β-Si₃N₄(0001) bearing 6.0 NH₂ groups and 6.0 NH groups per nm², reaction N-InMe2* + NH3 → N-InMe(NH2)* + CH4 (co-reactant's ligand exchange; following N-H* + InMe3 → N-InMe2* + CH4; the grafted In is bonded to one N and two NH2 of the surface), 1.50 nm² cell
functional: RPBE//r2SCAN+rVV10
remark: r2SCAN+rVV10 missed its lab check on barriers
energy barrier measured from the adsorbed state: 1.43 eV
transition state energy with respect to the isolated reactants: 1.35 eV
backward barrier from the adsorbed products: 1.83 eV

InGaZnO₄ in the amorphous phase, O atom (bonded to 2 In and 1 Ga; 3.14 Å from the defect) at an O vacancy holding two H (charge 0; as two H on metals; the missing O was bonded to 1 In, 1 Ga and 1 Zn; nearest metals Ga at 1.9 Å, Zn at 2.3 Å, In at 2.5 Å, Ga at 2.8 Å and Ga at 3.1 Å)
functional: HSE06 on r2SCAN geometries
remark: such values missed their lab check; a learned potential made the glass; includes a lasting rearrangement of the glass
C_Q (e²qQ/h) of ¹⁷O: 6.03 MHz

amorphous InGaZnO_x (In/Ga/Zn molar ratio 1/2/1), Ga atom (bonded to 4 O; to 5 O without the defect; 2.25 Å from the defect) at an O vacancy (charge +2; the missing O was bonded to 3 Ga; nearest metals Ga at 2.0 Å, Ga at 2.1 Å, Ga at 2.2 Å, Zn at 2.7 Å and Zn at 3.1 Å)
functional: HSE06 on r2SCAN geometries
remark: such values missed their lab check; a learned potential made the glass
C_Q(⁷¹Ga): 26.3 MHz

clean Ru(0001) surface, reaction HfCl4 → HfCl3* + Cl* at a full inhibitor layer of aniline (bound by aniline → C6H6N* + ½ H2; 1.9 per nm²), 1.57 nm² cell
functional: r2SCAN+rVV10
transition-state Bader charge of the reacting Hf atom: 2.18 e
transition-state Bader charge of the reacting Cl atom: -0.59 e

wurtzite gallium nitride, Ge–N defect pair (Ge_Ga–Nᵢ), charge 0, Cs symmetry
functional: PBEsol at r2SCAN's lattice
length of the defect's N-N bond: 1.421 Å

2H-MoS2 [P63/mmc], interstitial H, 2H polytype, at the measured lattice, charge 0, Cs symmetry, local vibrational mode: the 3rd highest of 3, a bend or wag of H across its bond to S
functional: hybrid DFT (HSE06)
harm. freq.: 566 cm^-1

clean TiN(100) surface, C atom (bonded to 4 C) of intact adsorbed tBuCOOH, coverage 0.86 per nm²
functional: r2SCAN ΔSCF on r2SCAN+rVV10 geometries
remark: its lab check passed, but had no case like this; at best metastable, as a reacted form is lower; the hole is probably overscreened in this small cell
C 1s XPS peak position on a Fermi-referenced binding-energy scale calibrated with one measured line: 286.24 eV

a free-standing (101) film of 3 cation layers cut from rutile (P42/mnm) TiO2, bare
functional: r2SCAN+rVV10
remark: not checked against measurements
⟨q_Bader⟩ of cations in cation layer 1 (surface layer = 1, average of both faces): 2.29 e
⟨q_Bader⟩ of cations in cation layer 2 (surface layer = 1, average of both faces): 2.36 e